Computed values

- isolated Pt adatom on H-passivated Si(111) with one H per top-layer Si atom: r2SCAN+rVV10 distance to the nearest Si atom (at the easiest hop's saddle) 2.24 Å, height above the clean surface's outermost atom (at the easiest hop's saddle) -0.69 Å, magnitude of its Hirshfeld spin moment (at the easiest hop's saddle) 0.00 μB